monoclinic In<sub>2</sub>V<sub>2</sub>O<sub>7</sub> in C2/m, No. 12 | DFT-r2SCAN | polycrystalline shear wave velocity: 3.142 km/s | elastic Debye temperature θ<sub>D</sub>: 443.7 K
tetragonal HgZn<sub>2</sub>SSe<sub>2</sub> in I-4m2, No. 119, neutral S<sub>i</sub>, 30-atom supercell, elemental reference states | DFT-PBEsol | E<sub>form</sub>: 1.13 eV
monoclinic CdSnZnO<sub>3</sub> in P2<sub>1</sub>/m, No. 11, (010) surface plane, slab thickness = 6.6 Å | DFT-PBEsol | electron affinity χ: 4.21 eV
cubic TiAuZn<sub>2</sub> in Fm-3m, No. 225 | SG4 | calculated band gap: 0.00 eV
Cd5STe4 in Cm, Sb substituting for Te (site 2 of 2), 1 in 12 | DFT-r2SCAN | lattice constant a: 7.836 Å | b-axis length: 22.73 Å | lattice parameter c: 4.522 Å | doped-site bond distance d<sub>avg</sub>, averaged over the 4 nearest neighbours: 2.763 Å | lattice volume change on a per-atom basis: -0.195 %
orthorhombic CdHg<sub>3</sub>ZnSe<sub>5</sub> in Imm2, No. 44, (100) surface plane, slab thickness = 8.5 Å | SG4 | ionization energy: 5.27 eV
orthorhombic YB<sub>2</sub>C in Pbam, No. 55, (100) surface plane, slab thickness = 13.4 Å | HSE12s | work function: 3.00 eV
ThC, film, in (001) orientation,, approximately 8 Å thick, with Y on the outermost Th sites | DFT-HSE06 | density of electronic states g(E) within roughly 0.2 eV on either side of the Fermi level: 0.249 states/eV per atom
HfZrO4 in Pc, (010) surface, 10.1 Å film | DFT-PBEsol | average distance from each atom to its closest neighbor: 2.052 Å | slab thickness d between the centres of the outermost atoms: 9.258 Å | minimum atomic pair distance r<sub>min</sub>: 1.959 Å
tetragonal Ba<sub>4</sub>CaAg in P4/mmm, No. 123, (110) surface plane, slab thickness = 11.6 Å | DFT-HSE06 | density of electronic states g(E) within roughly 0.2 eV on either side of the Fermi level: 1.074 states/eV per atom
orthorhombic Au<sub>2</sub>Ag in Pnma, No. 62 | MACE-MPA-0 (machine-learned potential) | cell volume per atom: 18.0 Å3/atom
orthorhombic Ga<sub>2</sub>AlN<sub>2</sub>As in Imm2, No. 44, (100) surface plane, slab thickness = 3.4 Å | DFT-r2SCAN | ionization energy: 4.03 eV
Y3Pd2Al7 in R-3m, In substituting for Pd, 1 in 8 | DFT-HSE06 | density of electronic states g(E) within roughly 0.4 eV on either side of the Fermi level: 0.366 states/eV per atom
Ir3Pt in I4/mmm | DFT-r2SCAN | density of electronic states g(E) within roughly 0.2 eV on either side of the Fermi level: 1.020 states/eV per atom | average v<sub>F</sub>: 5.009 10⁵ m/s
Ba3Pt7B2 in C2/m, C substituting for B, 1 in 6 | DFT-r2SCAN | lattice constant a: 10.03 Å | b-axis length: 5.725 Å | lattice parameter c: 8.550 Å | doped-site bond distance d<sub>avg</sub>, averaged over the 6 nearest neighbours: 2.632 Å | lattice volume change on a per-atom basis: 1.703 %
Sr4Ag3AuBi4 in P-43m | DFT-r2SCAN | formation energy per atom: -0.69 eV atom⁻¹